Na₆Ge₂S₇ [C2/c], conduction-band electrons by HSE06 with spin–orbit coupling → peak relaxation-time-normalized power factor at 900 K 7.9 ×10¹⁰ W/(m K² s)
Cu₂P₇ [C2/m], conduction-band electrons by r²SCAN with spin–orbit coupling (remark: The undoped crystal's own electrons and holes change the coefficient by 10 μV/K or more up to 10¹⁹ per cm³ at 900 K, and the second set's often at heavier doping and lower temperature too. Those values hang on the gap, and on giving electrons and holes the same relaxation time. r2SCAN usually makes a gap too narrow) → maximum S²σ/τ at room temperature for abs(S) ≥ 100 μV/K 8.9 ×10¹⁰ W/(m K² s)
type-II clathrate germanium, holes by HSE06 → maximum S²σ/τ at room temperature for abs(S) ≥ 100 μV/K 23 ×10¹⁰ W/(m K² s)
Li2Ti3O7 [P21/m], holes by HSE06 with spin–orbit coupling (remark: The holes are so heavy that they may hop rather than move in bands, which the calculation assumes) → peak relaxation-time-normalized power factor at 600 K 14 ×10¹⁰ W/(m K² s), peak relaxation-time-normalized power factor at 900 K 16 ×10¹⁰ W/(m K² s)
ordered W₀.₇₅Mo₀.₂₅SeS [P3m1], holes by r²SCAN with spin–orbit coupling (remark: The undoped crystal's own electrons and holes change the coefficient by 10 μV/K or more up to 10¹⁹ per cm³ at 900 K, and the second set's often at heavier doping and lower temperature too. Those values hang on the gap, and on giving electrons and holes the same relaxation time. r2SCAN usually makes a gap too narrow. HSE06 gives these bands a gap of 0.95 eV) → peak relaxation-time-normalized power factor at room temperature 2.5 ×10¹⁰ W/(m K² s), peak relaxation-time-normalized power factor at 600 K 9.7 ×10¹⁰ W/(m K² s), peak relaxation-time-normalized power factor at 900 K 21 ×10¹⁰ W/(m K² s)
ordered Hg₀.₈Zn₀.₂Te [R3m], conduction-band electrons by r²SCAN with spin–orbit coupling (remark: The undoped crystal's own electrons and holes change the coefficient by 10 μV/K or more up to 10¹⁸ per cm³ at 300 K, up to 10¹⁹ at 600 K and up to 10¹⁹ at 900 K, and the second set's often at heavier doping and lower temperature too. Those values hang on the overlap, and on giving electrons and holes the same relaxation time. r2SCAN can close a real gap) → peak relaxation-time-normalized power factor at room temperature 0.86 ×10¹⁰ W/(m K² s), peak relaxation-time-normalized power factor at 600 K 2.3 ×10¹⁰ W/(m K² s)
yttrium hexacyanocobaltate [P6₃/mmc], conduction-band electrons by r²SCAN with spin–orbit coupling → peak relaxation-time-normalized power factor at room temperature 3.4 ×10¹⁰ W/(m K² s), peak relaxation-time-normalized power factor at 600 K 6.2 ×10¹⁰ W/(m K² s), peak relaxation-time-normalized power factor at 900 K 8.6 ×10¹⁰ W/(m K² s)
nalipoite (NaLi₂PO₄), holes by r²SCAN with spin–orbit coupling (remark: The holes are so heavy that they may hop rather than move in bands, which the calculation assumes) → peak relaxation-time-normalized power factor at 600 K 16 ×10¹⁰ W/(m K² s), peak relaxation-time-normalized power factor at 900 K 16 ×10¹⁰ W/(m K² s)
C₂H₁₀Ce₂F₁₀N₂ [C2/c], holes by r²SCAN with spin–orbit coupling (remark: The holes are so heavy that they may hop rather than move in bands, which the calculation assumes) → peak relaxation-time-normalized power factor at room temperature 4.9 ×10¹⁰ W/(m K² s), peak relaxation-time-normalized power factor at 600 K 5.6 ×10¹⁰ W/(m K² s), peak relaxation-time-normalized power factor at 900 K 5.7 ×10¹⁰ W/(m K² s)
magnesium selenate [Pnma], holes by HSE06 with spin–orbit coupling → peak relaxation-time-normalized power factor at 900 K 24 ×10¹⁰ W/(m K² s)
yttrium oxytungstate [P2₁2₁2₁], holes by HSE06 (remark: The holes are so heavy that they may hop rather than move in bands, which the calculation assumes) → peak relaxation-time-normalized power factor at room temperature 5.0 ×10¹⁰ W/(m K² s), peak relaxation-time-normalized power factor at 600 K 8.8 ×10¹⁰ W/(m K² s), peak relaxation-time-normalized power factor at 900 K 10 ×10¹⁰ W/(m K² s)
SrGeO₄H₂ [I-42d], holes by HSE06 with spin–orbit coupling (remark: The holes are so heavy that they may hop rather than move in bands, which the calculation assumes) → peak relaxation-time-normalized power factor at room temperature 14 ×10¹⁰ W/(m K² s), peak relaxation-time-normalized power factor at 600 K 13 ×10¹⁰ W/(m K² s), peak relaxation-time-normalized power factor at 900 K 11 ×10¹⁰ W/(m K² s)
Ca₃AlN₃ [P2₁/c], holes by r²SCAN with spin–orbit coupling (remark: The holes are so heavy that they may hop rather than move in bands, which the calculation assumes) → peak relaxation-time-normalized power factor at room temperature 13 ×10¹⁰ W/(m K² s), peak relaxation-time-normalized power factor at 600 K 15 ×10¹⁰ W/(m K² s), peak relaxation-time-normalized power factor at 900 K 16 ×10¹⁰ W/(m K² s)
W₃Se₂S₄ [P3m1], holes by HSE06 with spin–orbit coupling → peak relaxation-time-normalized power factor at room temperature 2.7 ×10¹⁰ W/(m K² s), peak relaxation-time-normalized power factor at 600 K 5.7 ×10¹⁰ W/(m K² s), peak relaxation-time-normalized power factor at 900 K 13 ×10¹⁰ W/(m K² s)
YCuS₂ [P2₁2₁2₁], conduction-band electrons by r²SCAN with spin–orbit coupling → peak relaxation-time-normalized power factor at 600 K 28 ×10¹⁰ W/(m K² s), peak relaxation-time-normalized power factor at 900 K 46 ×10¹⁰ W/(m K² s)
IrS2 [Pnma], electrons by HSE06 with spin–orbit coupling → peak relaxation-time-normalized power factor at room temperature 5.6 ×10¹⁰ W/(m K² s), peak relaxation-time-normalized power factor at 600 K 16 ×10¹⁰ W/(m K² s), peak relaxation-time-normalized power factor at 900 K 23 ×10¹⁰ W/(m K² s)
sodium tellurate [Pbcn], holes by HSE06 with spin–orbit coupling (remark: The holes are so heavy that they may hop rather than move in bands, which the calculation assumes) → peak relaxation-time-normalized power factor at room temperature 7.3 ×10¹⁰ W/(m K² s), peak relaxation-time-normalized power factor at 600 K 8.0 ×10¹⁰ W/(m K² s), peak relaxation-time-normalized power factor at 900 K 6.5 ×10¹⁰ W/(m K² s)
pseudowollastonite-type barium germanate [C2/c], holes by HSE06 with spin–orbit coupling (remark: The holes are so heavy that they may hop rather than move in bands, which the calculation assumes) → peak relaxation-time-normalized power factor at room temperature 4.7 ×10¹⁰ W/(m K² s)
Ba₂Sr₂As₂O [I4/mmm], holes by r²SCAN with spin–orbit coupling (remark: The undoped crystal's own electrons and holes change the coefficient by 10 μV/K or more up to 10¹⁸ per cm³ at 900 K, and the second set's often at heavier doping and lower temperature too. Those values hang on the gap, and on giving electrons and holes the same relaxation time. r2SCAN usually makes a gap too narrow. HSE06 gives these bands a gap of 1.07 eV) → maximum S²σ/τ at 600 K for abs(S) ≥ 100 μV/K 12 ×10¹⁰ W/(m K² s)
BiInS2 [C2/c], electrons by r²SCAN with spin–orbit coupling (remark: The undoped crystal's own electrons and holes change the coefficient by 10 μV/K or more up to 10²¹ per cm³ at 300 K, up to 10²¹ at 600 K and up to 10²¹ at 900 K, and the second set's often at heavier doping and lower temperature too. Those values hang on the overlap, and on giving electrons and holes the same relaxation time. r2SCAN can close a real gap. HSE06 gives these bands no gap) → peak relaxation-time-normalized power factor at 600 K 0.25 ×10¹⁰ W/(m K² s)
Sc₂Rh₅AlB₂ [P4/mbm], holes by r²SCAN with spin–orbit coupling (remark: The undoped crystal's own electrons and holes change the coefficient by 10 μV/K or more up to 10²¹ per cm³ at 300 K, up to 10²¹ at 600 K and up to 10²¹ at 900 K, and the second set's often at heavier doping and lower temperature too. Those values hang on the overlap, and on giving electrons and holes the same relaxation time. r2SCAN can close a real gap) → peak relaxation-time-normalized power factor at 600 K 19 ×10¹⁰ W/(m K² s), peak relaxation-time-normalized power factor at 900 K 19 ×10¹⁰ W/(m K² s)
Sr4Hf3ZrO12 [P-1], holes by HSE06 with spin–orbit coupling → peak relaxation-time-normalized power factor at 900 K 56 ×10¹⁰ W/(m K² s)
magnesium orthotitanate [P4₁22], conduction-band electrons by HSE06 with spin–orbit coupling → peak relaxation-time-normalized power factor at 900 K 18 ×10¹⁰ W/(m K² s)
Ca₄Cu₃Zn₂P₅ [P6₃/mmc], conduction-band electrons by HSE06 with spin–orbit coupling → peak relaxation-time-normalized power factor at room temperature 14 ×10¹⁰ W/(m K² s), peak relaxation-time-normalized power factor at 600 K 43 ×10¹⁰ W/(m K² s), peak relaxation-time-normalized power factor at 900 K 73 ×10¹⁰ W/(m K² s)
SrP₈N₁₄ [Cmcm], holes by r²SCAN with spin–orbit coupling → peak relaxation-time-normalized power factor at room temperature 4.9 ×10¹⁰ W/(m K² s), peak relaxation-time-normalized power factor at 600 K 7.5 ×10¹⁰ W/(m K² s), peak relaxation-time-normalized power factor at 900 K 8.6 ×10¹⁰ W/(m K² s)
InS [P-6m2], holes by r²SCAN with spin–orbit coupling → peak relaxation-time-normalized power factor at 900 K 26 ×10¹⁰ W/(m K² s)
Rb₂Au₃Tl [Pmma], holes by r²SCAN with spin–orbit coupling (remark: The undoped crystal's own electrons and holes change the coefficient by 10 μV/K or more up to 10²⁰ per cm³ at 300 K, up to 10²⁰ at 600 K and up to 10²¹ at 900 K, and the second set's often at heavier doping and lower temperature too. Those values, of which some even have their sign reversed, hang on the overlap, and on giving electrons and holes the same relaxation time. r2SCAN can close a real gap. HSE06 gives these bands no gap) → peak relaxation-time-normalized power factor at room temperature 0.54 ×10¹⁰ W/(m K² s)
α-strontium uranate, holes by HSE06 with spin–orbit coupling → peak relaxation-time-normalized power factor at room temperature 27 ×10¹⁰ W/(m K² s), peak relaxation-time-normalized power factor at 600 K 38 ×10¹⁰ W/(m K² s), peak relaxation-time-normalized power factor at 900 K 43 ×10¹⁰ W/(m K² s)
NaYO2 [C2/c], electrons by HSE06 with spin–orbit coupling → peak relaxation-time-normalized power factor at room temperature 11 ×10¹⁰ W/(m K² s), peak relaxation-time-normalized power factor at 600 K 36 ×10¹⁰ W/(m K² s), peak relaxation-time-normalized power factor at 900 K 63 ×10¹⁰ W/(m K² s)
BiSb₃Te₆ [Cm], holes by r²SCAN with spin–orbit coupling (remark: The undoped crystal's own electrons and holes change the coefficient by 10 μV/K or more up to 10¹⁸ per cm³ at 300 K, up to 10¹⁹ at 600 K and up to 10²⁰ at 900 K, and the second set's often at heavier doping and lower temperature too. Those values hang on the gap, and on giving electrons and holes the same relaxation time. r2SCAN usually makes a gap too narrow. HSE06 gives these bands a gap of 0.12 eV) → peak relaxation-time-normalized power factor at 900 K 55 ×10¹⁰ W/(m K² s)
anti-PbCl2-type cesium sulfide, conduction-band electrons by HSE06 with spin–orbit coupling → peak relaxation-time-normalized power factor at room temperature 2.6 ×10¹⁰ W/(m K² s), peak relaxation-time-normalized power factor at 600 K 9.1 ×10¹⁰ W/(m K² s), peak relaxation-time-normalized power factor at 900 K 17 ×10¹⁰ W/(m K² s)
Na₅MoO₄N [Cmcm], holes by HSE06 with spin–orbit coupling (remark: The holes are so heavy that they may hop rather than move in bands, which the calculation assumes) → peak relaxation-time-normalized power factor at room temperature 10 ×10¹⁰ W/(m K² s), peak relaxation-time-normalized power factor at 600 K 14 ×10¹⁰ W/(m K² s), peak relaxation-time-normalized power factor at 900 K 14 ×10¹⁰ W/(m K² s)